DFT results

According to ωB97M-V//ωB97X-D3(BJ), gaseous Sn(NEtMe)⁺ (cation of: (ethylmethylamido)tin) has a ground-state spin multiplicity of 1. According to RPBE, a 5-atom Mo cluster on TiN(111), with a full layer of F in the places of the next N (lowest form found, unreacted with the surface) (remark: the same calculation in r2SCAN+rVV10 missed its lab check; rests on an intact structure that is metastable against reacting with the surface; an idealized termination) has a binding energy per atom against isolated adatoms (positive if bound) of 2.73 eV, an energy per atom relative to the bulk metal of 2.91 eV, a binding energy per atom against free atoms (positive if bound) of 2.74 eV and an energy to split into adsorbed clusters of 3 and 2 atoms of 4.01 eV.